MnPdO4, Cl substituting for O (next to 2 Mn and 1 Pd) in a sheet, 1 in 24 by r2SCAN+rVV10 (remark: not the ground state; doubtful) → VBM depth below vacuum 6.45 eV
2H-MoSSe (space group No. 186), nanosheet, 2 layers thick by r2SCAN+D3(BJ) (remark: doubtful) → VBM depth below vacuum 6.03 eV
trigonal LaZrSbO$_{6}$ (space group No. 149), (11$\bar{2}$0) surface plane, thickness t = 5.4 Å by r2SCAN → VBM depth below vacuum 6.77 eV
trigonal SrRuOsO$_{6}$ (space group No. 149), (11$\bar{2}$0) surface plane, thickness t = 5.3 Å by HSE06 → VBM depth below vacuum 5.04 eV
Ca2Zn2SiGe (space group P-6m2), (11-20) surface, 4.2 Å film by MGGAC → VBM depth below vacuum 3.46 eV
orthorhombic In$_{2}$PAs (space group No. 29), (100) surface plane, thickness t = 7.3 Å by HSE06 → VBM depth below vacuum 5.64 eV
tetragonal HfGeO$_{4}$ (space group No. 125), (100) surface plane, thickness t = 7.6 Å by TASK → VBM depth below vacuum 7.79 eV
tetragonal CdZnS$_{2}$ (space group No. 115), (100) surface plane, thickness t = 17.7 Å by HSE06 → VBM depth below vacuum 6.59 eV
paratellurite (TeO$_{2}$), (100) surface plane, thickness t = 12.1 Å by HSE06 → VBM depth below vacuum 6.43 eV
orthorhombic HgZn$_{2}$O$_{3}$ (space group No. 43), (010) surface plane, thickness t = 10.2 Å by optB88-vdW → VBM depth below vacuum 5.28 eV
rhombohedral ZrTeHI (space group No. 160), nanosheet, 1-layer by r2SCAN+D3(BJ) (remark: doubtful) → VBM depth below vacuum 4.58 eV
W2Mo3S5Se5 (space group Cm), sheet, 2 layers by HSE06+D3(BJ) (remark: doubtful) → VBM depth below vacuum 5.75 eV
orthorhombic YFBr$_{2}$ (space group No. 71), nanosheet, 1-layer by r2SCAN+D3(BJ) → VBM depth below vacuum 7.78 eV
GdScO3 (space group P21/m), (001) surface, 12.0 Å film by PBEsol → VBM depth below vacuum 5.44 eV
monoclinic InAl$_{5}$As$_{6}$ (space group No. 5), (100) surface plane, thickness t = 6.1 Å by r2SCAN → VBM depth below vacuum 5.65 eV
Cd3Se2Te (space group Imm2), (100) surface, 13.2 Å film by PBEsol → VBM depth below vacuum 5.53 eV
AgPbAsS3 (space group P21/c), (001) surface, 7.2 Å film by r2SCAN → VBM depth below vacuum 5.30 eV
MgGeF4 (space group P1), sheet, 1 layer by HLE16 → VBM depth below vacuum 8.64 eV
tetragonal KLiS (space group No. 129), (100) surface plane, thickness t = 8.5 Å by PBEsol → VBM depth below vacuum 3.95 eV
rhombohedral Al$_{2}$B$_{3}$P$_{4}$As (space group No. 160), (11$\bar{2}$0) surface plane, thickness t = 6.9 Å by LDA → VBM depth below vacuum 5.58 eV
orthorhombic Te (space group No. 19), (010) surface plane, thickness t = 4.2 Å by HISS+SOC → VBM depth below vacuum 5.31 eV [measured: Te (P3121): ionisation energy 4.9 eV (sum of gap and electron affinity)]
tetragonal RbNa$_{2}$TaSe$_{4}$ (space group No. 121), (100) surface plane, thickness t = 7.5 Å by PBEsol → VBM depth below vacuum 5.82 eV
cubic YGaF$_{6}$ (space group No. 225), (001) surface plane, thickness t = 12.2 Å by PBEsol → VBM depth below vacuum 8.55 eV
monoclinic In$_{3}$Ga$_{3}$SeTe$_{5}$ (space group No. 8), nanosheet, 2 layers thick by HSE06+D3 (remark: doubtful) → VBM depth below vacuum 5.35 eV
scheelite-type SrCrO$_{4}$, (001) surface plane, thickness t = 6.1 Å by PBEsol → VBM depth below vacuum 7.03 eV
HMnCl3 (space group P-1), sheet, 1 layer by r2SCAN+rVV10 (remark: not the ground state) → VBM depth below vacuum 6.45 eV
Cs2CdAsH (space group P21/m), (010) surface, 4.5 Å film by HSE06 → VBM depth below vacuum 3.11 eV
Hf$_{3}$TiSe$_{8}$, nanosheet by r2SCAN → VBM depth below vacuum 5.78 eV
Ba4SbTe2Cl (space group I4/mmm), (100) surface, 6.9 Å film by r2SCAN+D3(BJ)-ATM → VBM depth below vacuum 3.35 eV
KBrF6 (space group R-3m), (11-20) surface, 7.7 Å film by r2SCAN+rVV10 → VBM depth below vacuum 8.55 eV
tetragonal RbLiCl$_{2}$ (space group No. 129), (100) surface plane, thickness t = 11.8 Å by v2-sregTM → VBM depth below vacuum 6.57 eV
cubic KF (space group No. 221), (110) surface plane, thickness t = 11.2 Å by WC → VBM depth below vacuum 5.21 eV [measured: KF (Fm-3m): ionisation energy 10.44 eV (photoelectric threshold)]